DFT results

[r2SCAN on r2SCAN+rVV10 geometries] (101) surface of α-cristobalite SiO2 with a single-silanol density of 4.9 nm⁻², Ga atom (in C2H6GaO3; bonded to O and C, and to 2 O of the surface) of the adsorbed product of the step O-GaMe2* + O3 → O-GaMe(OOOMe)* (earlier: GaMe3 binds at O-H and loses Me as CH4), coverage = 0.61/nm2 (remark: the product may have lower forms): Ga Bader charge (ground state) = 1.68 e, QTAIM charge of Ga in the presence of the core hole, including the hole's charge = 2.04 e, Bader electrons gained by the adsorbate upon core-hole creation (overestimates the charge transfer) = 0.24
[rev-vdW-DF2] reaction Co(EtCp)2* → Co(EtCp)* + (EtCp)* on Si-terminated CoSi2(111) precovered with 4.7 I per nm², 1.49 nm² surface supercell (remark: DFT didn't follow the whole path): transition-state Co–C bond length for the bond being broken = 2.98 Å, ν_imag of the transition state (magnitude, slab frozen) = 59 1/cm, net Bader charge of the adsorbate at the transition state = -0.32 e, E_ZPE(TS) − E_ZPE(IS) = -0.15 eV
[DFT-r2SCAN] amorphous In-Ga-Zn-O (In:Ga:Zn = 5:1:3), In atom (bonded to 5 O; 2.51 Å from the defect) at two interstitial H from a split H2 (charge 0; as one H on metal and a hydroxyl; the metals nearest to either H are Zn at 1.7 Å, Zn at 2.0 Å, In at 2.5 Å, In at 2.6 Å and In at 2.6 Å) (remark: not checked against measurements; a learned potential made the glass; with the core hole its sign may differ): In 1s BE shift (initial state only) vs. mean In BE of the defect-free film = -0.05 eV, In 1s binding energy shift in the initial-state approximation, relative to the same atom without the defect = 0.12 eV
[DFT-r2SCAN] magnesium oxide MgO, Li_Mg-N_O complex, charge +3, Cs symmetry, local vibrational mode: the 2nd highest of 3, an asymmetric O-N-O stretch (remark: its lab check passed, but had no case like this): harmonic ¹⁴N → ¹⁵N isotope shift for the defect N atom = -15.3 1/cm, harmonic frequency shift on replacing the defect's ⁷Li with ⁶Li = 1.7 1/cm
[r2SCAN ΔSCF] 4H-SiC, C_i-O_i complex, 4H polytype, charge -2, on the C site with 4 Si at 1.88 to 1.90 Å, atom: O with 1 C at 1.44 Å and 3 Si at 1.86 to 2.01 Å, part of the defect (remark: such values missed their lab check): O 1s binding energy minus that of oxygen substituting for carbon in charge state +2 = -3.83 eV, initial-state term of ΔEB(O 1s) (reference: O on the C site, defect charge +2) = -4.38 eV, final-state screening term in ΔEB(O 1s) relative to O_C(q = +2) = 0.55 eV
[ωB97M-V//ωB97X-D3(BJ)] gas-phase ligand exchange Cu(P(CH3)3)Cp + AlCl3 → Cu(P(CH3)3)Cl + AlCpCl2 (remark: not checked against measurements): ΔH_rxn at 298 K = 0.6 kJ mol⁻¹, ΔrG(100 °C, 1 bar) = -2.2 kJ mol⁻¹, ΔrG(200 °C, 1 bar) = -3.1 kJ mol⁻¹, ΔrG(300 °C, 1 bar) = -3.9 kJ mol⁻¹, ΔrG(400 °C, 1 bar) = -4.7 kJ mol⁻¹
[RPBE//rev-vdW-DF2] reaction 11/7 Mo5Si3(s) + Mo(N(CH3)2)4(g) → 6/7 MoSi2(s) + Si3N4(s) + 8 MoC(s) + 12 H2(g) (remark: this method missed its lab check, putting depositions too far uphill): ΔE_elec of reaction = -1.61 eV, Gibbs free energy of reaction at 200 °C and 1 bar partial pressure of each gas = -9.53 eV, Gibbs free energy of reaction at 300 °C and 1 bar partial pressure of each gas = -10.62 eV, Gibbs free energy of reaction at 400 °C and 1 bar partial pressure of each gas = -11.75 eV
[HSE06-D3(BJ)//r2SCAN+rVV10] clean Cu2O(111), etch step *Cu + *OH + HBr(g) → *Cu-Br + H2O(g) (HBr turning OH into H2O; once the site has reacted with 1 HBr), 1.24 nm² supercell (remark: not checked against measurements; the surface is metastable, as it has a lower form): E_ads of the reactant (negative if bound) = -0.99 eV, E(separated products) − E(separated reactants) = -1.25 eV, energy of reaction from infinitely separated reactants to surface-bound products prior to desorption = -1.95 eV, desorption energy E_des of the volatile product = 0.71 eV
[TASK on r2SCAN+rVV10 geometries] 2H-phase MoS2 (P63/mmc) with 2.08% Ge-for-S substitution (dopant concentration 7.7×10²⁰ cm⁻³), neutral dopants periodically arranged in the layered bulk, cell fixed to the undoped r2SCAN+rVV10 one, spin-orbit interaction omitted (remark: not checked against measurements; one dopant per cell can't show mixed charge states): ratio of free-carrier concentration in the host bands to dopant concentration = 0.00
[DFT-HSE06] indium arsenide InAs, Co_i defect (remark: a lower state may be missing; spin-orbit coupling matters here, and is left out; less sure for a partly filled d or f shell; a charge may not be stable; this method missed its lab check): (+1/+2) CTL above the VBM = 0.18 eV, (+1/+2) CTL below the CBM = 0.25 eV
[r2SCAN+rVV10] rhombohedral Bi2Te3 [R-3m], interstitial W: Q_Bader(W), q = +3 = 0.87 e, Q_Bader(W), q = +2 = 0.77 e, Q_Bader(W), q = 0 = 0.47 e
[r2SCAN+rVV10] (100) surface of HfF4, reaction Hf(NH2)2* + F* + NH3(g) → Hf(NH2)3* + HF(g) at a top Hf atom (originally bonded to 6 F), surface unit cell of 1.52 nm² (remark: not checked against measurements): ΔE_rxn for the ligand-uptake step = 0.92 eV